Computed values

We ran DFT-r2SCAN on V<sub>2</sub>MoRu<sub>5</sub> (Fmm2) and found that its elastic stiffness constant C<sub>11</sub> is 441 GPa, its elastic stiffness constant C<sub>12</sub> is 189 GPa, its elastic stiffness constant C<sub>13</sub> is 216 GPa, its elastic stiffness constant C<sub>22</sub> is 449 GPa, its elastic stiffness constant C<sub>23</sub> is 184 GPa and its elastic stiffness constant C<sub>33</sub> is 429 GPa.
We ran DFT-r2SCAN on copper molybdate-III and found that its elastic stiffness constant C<sub>45</sub> is 5.5 GPa, its elastic stiffness constant C<sub>46</sub> is -0.7 GPa and its elastic stiffness constant C<sub>56</sub> is -6.3 GPa.